DFT results

MgLaPtGe2 (I-4m2), Au substituting for Pt, 1 in 5 | GGA-PBEsol | ΔE_sub: 0.71 eV
Hf3ZrC4 (P4/mmm), Ta substituting for Hf (site 1 of 2), 1 in 12 | PET-MAD-S 1.6 (machine-learned potential) | ΔE_sub: 0.47 eV
AgPd2Se4 (I41/amd, tetragonal), In at the Ag position (In_{Ag}), sublattice concentration 1/4 | LDA (remark: doubtful: it includes the strain energy of another functional's geometry) | ΔE_sub: -0.52 eV
tetragonal IrV, As at the Ir position (As_{Ir}), sublattice concentration 1/16 | r2SCAN+SOC | ΔE_sub: 0.48 eV